Experiment gives LaPt5 (P6/mmm) a band gap of 0 eV (CaCu5 type, a metal, no gap). At the r2SCAN meta-GGA level, LaPt5 (P6/mmm) shows a calculated energy gap of 0.00 eV.

According to r2SCAN meta-GGA, a nitrogen interstitial in Hf6C5 (C2/m) has a N binding energy (one added atom) of 3.87 eV, a ΔV_rel(N_i) of -2.3 Å3 and a ΔM_tot of the cell on adding one N atom of 0.00 μ_B.

According to r2SCAN meta-GGA, ordered Sn0.5Ge0.5O2 (I41md) has a calculated density of 6.58 g/cm^3, an energy above the convex hull of competing phases of 48 meV per atom and an atomisation energy per atom of 4.84 eV/atom.

According to HSE06 hybrid DFT, Zr3NbN2 (Cmcm) has a calculated energy gap of 0.00 eV.

At the r2SCAN+rVV10 level, InSe (Pnnm) shows a volume per atom of 26.3 A^3/atom.

At the r2SCAN meta-GGA level, a neutral Li vacancy in LiGdO2 (Pnma) shows a M_tot(with vacancy) − M_tot(pristine) of 0.22 μ_B.

According to r2SCAN+rVV10, the Cd3Bi4Sb2(101) surface (P-1) has an E_vac − EF of 4.07 eV.

According to r2SCAN meta-GGA, the Sr3MgGe2O8(001) surface (C2/c) has a surface energy γ of 1.07 J m⁻².